First-principles data

When CoCuGe (space group P4/nmm, tetragonal) is calculated with r2SCAN, the Ge 4p orbital occupancy per atom is 3.1 and the EF-referenced center of mass of the occupied Ge 4p partial DOS is -3.78 eV.
We ran r2SCAN on MnCuAuZn (space group F-43m, cubic) and found that its Mn 3d orbital occupancy per atom is 5.6, its EF-referenced center of mass of the occupied Mn 3d partial DOS is -3.28 eV, its Cu 3d orbital occupancy per atom is 9.8, its EF-referenced center of mass of the occupied Cu 3d partial DOS is -2.92 eV, its Au 5d orbital occupancy per atom is 9.7 and its EF-referenced center of mass of the occupied Au 5d partial DOS is -5.30 eV.
When CoNi2 (space group I4_1/amd, tetragonal) is calculated with r2SCAN, the Co 3d orbital occupancy per atom is 7.7, the EF-referenced center of mass of the occupied Co 3d partial DOS is -3.12 eV, the Ni 3d orbital occupancy per atom is 8.8 and the EF-referenced center of mass of the occupied Ni 3d partial DOS is -2.51 eV.
We ran r2SCAN on Y3NiAl3Sn2 (space group P-62m, hexagonal) and found that its Y 4d orbital occupancy per atom is 2.2, its EF-referenced center of mass of the occupied Y 4d partial DOS is -2.40 eV, its Ni 3d orbital occupancy per atom is 8.8, its EF-referenced center of mass of the occupied Ni 3d partial DOS is -2.20 eV, its Al 3p orbital occupancy per atom is 2.2 and its EF-referenced center of mass of the occupied Al 3p partial DOS is -3.34 eV.
When Rb2AgBrCl3 (space group Amm2) is calculated with r²SCAN+rVV10, the Cl 3p orbital occupancy per atom is 5.6 and the chlorine 3p band centre (filled states only, valence band top at zero) is -2.15 eV.
When KNaWF6 (space group P-31c, trigonal) is calculated with r²SCAN+U, the K 3p orbital occupancy per atom is 6.0, the potassium 3p band centre (filled states only, valence band top at zero) is -12.34 eV, the W 5d orbital occupancy per atom is 3.3, the tungsten 5d band centre (filled states only, valence band top at zero) is -4.02 eV, the F 2p orbital occupancy per atom is 5.6 and the fluorine 2p band centre (filled states only, valence band top at zero) is -4.92 eV.
When RaGa2Po4 (space group I422, tetragonal) is calculated with r²SCAN+rVV10, the Ga 4s orbital occupancy per atom is 1.2, the gallium 4s band centre (filled states only, valence band top at zero) is -6.18 eV, the Ga 4p orbital occupancy per atom is 1.8, the gallium 4p band centre (filled states only, valence band top at zero) is -4.31 eV, the Po 6p orbital occupancy per atom is 4.5 and the polonium 6p band centre (filled states only, valence band top at zero) is -1.87 eV.
When ordered CdTe0.25Se0.75 (space group Pmm2, orthorhombic) is calculated with r²SCAN+rVV10, the Se 4p orbital occupancy per atom is 5.2 and the selenium 4p band centre (filled states only, valence band top at zero) is -2.29 eV.
We ran r2SCAN on strontium metasilicate (space group P2_12_12_1, orthorhombic) and found that its Si 3p orbital occupancy per atom is 0.9, its silicon 3p band centre (filled states only, valence band top at zero) is -3.77 eV, its O 2p orbital occupancy per atom is 5.2 and its oxygen 2p band centre (filled states only, valence band top at zero) is -2.00 eV.
We ran r2SCAN on YZrIn2 (space group Pmmm, orthorhombic) and found that its Y 4d orbital occupancy per atom is 2.2, its EF-referenced center of mass of the occupied Y 4d partial DOS is -1.91 eV, its Zr 4d orbital occupancy per atom is 3.1, its EF-referenced center of mass of the occupied Zr 4d partial DOS is -1.52 eV, its In 5s orbital occupancy per atom is 1.1 and its EF-referenced center of mass of the occupied In 5s partial DOS is -5.96 eV.
When CdInSbTe (space group R3m, rhombohedral) is calculated with r²SCAN+rVV10, the Cd 4d orbital occupancy per atom is 10, the cadmium 4d band centre (filled states only, valence band top at zero) is -8.65 eV, the In 5s orbital occupancy per atom is 1.1, the indium 5s band centre (filled states only, valence band top at zero) is -5.85 eV, the In 5p orbital occupancy per atom is 1.8 and the Sb 5s orbital occupancy per atom is 1.5.
We ran r2SCAN on rock-salt mercury selenide (space group Fm-3m, cubic) and found that its Hg 5d orbital occupancy per atom is 9.9, its EF-referenced center of mass of the occupied Hg 5d partial DOS is -6.67 eV, its Se 4p orbital occupancy per atom is 4.9 and its EF-referenced center of mass of the occupied Se 4p partial DOS is -2.58 eV.
We ran r²SCAN+U+rVV10 on vanadyl hydroxide (space group C2/c, monoclinic) and found that its V 3d orbital occupancy per atom is 3.0, its vanadium 3d band centre (filled states only, valence band top at zero) is -3.10 eV, its O 2p orbital occupancy per atom is 4.9, its oxygen 2p band centre (filled states only, valence band top at zero) is -4.08 eV, its H 1s orbital occupancy per atom is 0.3 and its hydrogen 1s band centre (filled states only, valence band top at zero) is -7.28 eV.
We ran r2SCAN on Ba2Bi2O5 (space group P4/mmm, tetragonal) and found that its O 2p orbital occupancy per atom is 5.1 and its EF-referenced center of mass of the occupied O 2p partial DOS is -3.79 eV.
We ran r²SCAN+U on Ba2LaNpO6 (space group P2_1/c, monoclinic) and found that its Ba 5p orbital occupancy per atom is 5.9, its barium 5p band centre (filled states only, valence band top at zero) is -12.13 eV, its La 5d orbital occupancy per atom is 1.2, its lanthanum 5d band centre (filled states only, valence band top at zero) is -3.37 eV, its La 4f orbital occupancy per atom is 0.3 and its lanthanum 4f band centre (filled states only, valence band top at zero) is -2.46 eV.
We ran r²SCAN+U on Na2CoGaO4 (space group R-3m) and found that its O 2p orbital occupancy per atom is 5.1 and its oxygen 2p band centre (filled states only, valence band top at zero) is -2.68 eV.